Computed values

bulk LaCl3 crystal (P63/m), etch reaction LaCl3(s) + 3 HI(g) → LaI3(g) + 3 HCl(g) / rev-vdW-DF2//r2SCAN+rVV10 (remark: only r2SCAN+rVV10 has a lab check's verdict) / overall reaction energy per atom removed: 3.38 eV
aqueous oxidation of the Ge-Ge bond of Ge(OGeH3)2(GeH3)-GeH3 (a cluster model of germanium under its native oxide) by HO2⁻, 3 further explicit waters, etchant at 1 mol/L, multistep oxidation / PBE0-D3(BJ)/SMD//B3LYP-D4 (remark: this method missed its lab check; ωB97M-V's barriers for Ge and SiGe are far above those from measured etch rates) / Gibbs energy barrier at 25 °C (largest rise from the reactants or any minimum reached first): 62.6 kJ/mol / log10 of the Eyring rate per bond in s⁻¹ (25 °C, 1 mol/L of etchant): 1.8
reaction N2H4* → 2 NH2* on Mo(110) precovered with 1.1 PhMe per nm², 1.75 nm² cell / RPBE//rev-vdW-DF2 (remark: the clean surface's cell may differ in width) / energy of the transition state less that on the clean surface, both relative to the gas: 0.24 eV
a Si dangling bond (backed by two Si and one Ge) with added H near the interface of nitrided SiO2 on Si0.75Ge0.25(110) strained to Si, 1.0 Å into the Si0.75Ge0.25 from interface 2 / r²SCAN (remark: one site in one model; a lower structure may be missing; the same calculation in HSE06 missed its lab check) / binding energy (positive if bound) relative to a free H atom (charge 0 before and after): 3.43 eV / binding energy (positive if bound) relative to a free H atom (Fermi level at the VBM of Si0.75Ge0.25): 3.43 eV / binding energy (positive if bound) relative to a free H atom (Fermi level at mid-gap of Si0.75Ge0.25): 3.43 eV / binding energy (positive if bound) relative to a free H atom (Fermi level at the CBM of Si0.75Ge0.25): 3.31 eV
AlN(10-10) slab with a single H adsorbed on every top-layer N and a single OH on every top-layer Al, band of the antisymmetric N-C stretch of CH3 bonded to N (3 modes per cell) at the reacting site after the step O-H* + Hf(NMe2)4 → O-Hf(NMe2)3* + HNMe2, 0.9 nm² cell / r2SCAN+rVV10 (remark: noisy force constants; the product may have lower forms) / harmonic wavenumber of the band's lowest mode: 1161 cm-1 / harmonic wavenumber of the band's highest mode: 1176 cm-1
thermal ALD of TiSi2 on Si/Ti-terminated C54-TiSi2(131) (axes a < b < c) from Ti(CH3CH(CH3)O)4, then Si2Cl6, then H2, doses: 10 Pa for 2 s then 100 Pa for 10 s then 100 Pa for 10 s, with 5 s purges / a mean-field microkinetic model on r2SCAN+rVV10//rev-vdW-DF2 (worse than guessing on published processes) (remark: this model missed its lab check; growth from the precursor alone may be false; the model has no sink for the precursor's carbon, so any that stays limits growth; saturation is unsure, as dense layers rebuild the surface; no growth of TiSi2, with solid Ti4O7 favoured; that may be false, as this functional puts deposition too far uphill) / net Si growth per cycle (400 °C): 0.00 atoms/nm² / net Ti growth per cycle (400 °C): 0.0065 atoms/nm²
Mg diffusion along the Σ3(112)[1-10] symmetric tilt GB in fcc Al / RPBE (remark: the same calculation in r2SCAN missed its lab check) / segregation energy from its most stable site in bulk Al (negative if bound): -0.20 eV
gaseous CH3Si(CH3)2SiF2CH3 / ωB97X-D3(BJ) / dipole moment: 2.66 D
zinc-blende SiGe (F-43m), interstitial vanadium (V, which isn't a vacancy), an ordered alloy, in the lowest form on its migration path / HSE06 (remark: not checked against measurements) / relaxation volume (charge 0): 3.6 Å³
elemental silicon (Si), carbon–aluminum defect pair (C_i–Al_Si), net spin 1 μB at charge 0 and 0 μB at charge -1, in a metastable form at charge -1 / HSE06 (remark: such energies were too low in their lab check) / vertical emission energy if radiative (electron capture at charge 0): 0.13 eV / vertical photoionization energy (electron release from charge -1): 0.32 eV / vertical emission energy if radiative (hole capture at charge -1): 0.82 eV / vertical photoionization energy (hole release from charge 0): 1.01 eV
ZrSSe/ZrSe2 heterobilayer (top/bottom) in AbC/AcB stacking, upper layer Se-Zr-S bottom to top, sites lettered from the bottom, anions in capitals, strained to a common lattice / optB86b-vdW (remark: not checked against measurements; sensitive to the choice of valence shells) / interlayer spacing between the facing atomic planes: 3.065 Å
interstitial O near the interfaces of Hf0.5Zr0.5O2 on an interfacial SiO2 layer on Si(001), 3.3 Å into the amorphous Hf0.5Zr0.5O2 from interface 3, the second interface of SiO2 with Hf0.5Zr0.5O2, bonded to 1 Hf + 2 Zr at charge -2 / HSE06 (remark: one site in one model; shallow levels aren't counted; includes a wider rearrangement of the stack; the defect moves or rebonds away from this site) / stable charge across the gap of Si: -2 e